Task: estimate the OFR2 result for PtTi2V in P4/mmm, no. 123.
Answer: average volume per atom 15.0 Å³/atom

Q: What does PET-MAD-S 1.6 (machine-learned potential) give for CdGaInSe2Te2 in C2, no. 5 (pressure: 4 GPa)?
A: The average volume per atom is 28.2 Å³/atom.